Ca1 Cu1 S1 Te2 Y1 [Cmcm, No. 63], Sr_{Ca} defect, 1 in 6; r²SCAN; unit-cell edge length a 4.158 Å; unit-cell parameter b 14.06 Å; c 10.46 Å; mean distance between the dopant and its 2 nearest neighbours 3.032 Å; volume change per atom 0.918 %